{"formula": "low-density amorphous InGaZnO4 (5.24 g/cm³)", "case": "O atom (bonded to 2 Ga and 1 Zn at 1.81 to 2.00 Å), no defects, quench #8", "xc": "r2SCAN with semicore states", "remark": "such values missed their lab check; a learned potential made the glass", "nuclear quadrupole coupling constant C_Q of ¹⁷O [MHz]": 5.33}